{"formula": "clean TiN(100)", "case": "one impact of a neutral 25 eV Ar atom, impact along the surface normal, target point offset 0.1 Å from the center of the largest top-layer opening, initial lateral distances 1.40 and 1.58 Å to top N atoms, substrate temperature 0 K, depths referenced to the highest host atom, positive inward", "xc": "r2SCAN molecular dynamics", "remark": "one trajectory, not a mean", "projectile nearest-neighbour distance after 1.2 fs [Å]": 4.07, "projectile nearest-neighbour distance after 7.1 fs [Å]": 3.47, "projectile nearest-neighbour distance after 13 fs [Å]": 2.89, "projectile nearest-neighbour distance after 19 fs [Å]": 2.36, "projectile nearest-neighbour distance after 25.5 fs [Å]": 1.98, "projectile nearest-neighbour distance after 32.4 fs [Å]": 1.81}
{"formula": "bare alpha-Al2O3(0001)", "case": "one impact of a neutral 25 eV Ar atom, incident along the normal, aimed at a point 0.1 Å from the highest Al atom, on a line that passes 0.10 Å from Al at the top and 1.61 Å from O 0.1 Å below the top, slab at 0 K, depths below the host's highest atom, negative above it", "xc": "r2SCAN molecular dynamics", "remark": "one trajectory, not a mean", "projectile nearest-neighbour distance after 1.2 fs [Å]": 3.87, "projectile nearest-neighbour distance after 7.1 fs [Å]": 3.22, "projectile nearest-neighbour distance after 13 fs [Å]": 2.57, "projectile nearest-neighbour distance after 18.9 fs [Å]": 1.92, "projectile nearest-neighbour distance after 26.3 fs [Å]": 1.47, "projectile nearest-neighbour distance after 65.4 fs [Å]": 2.70}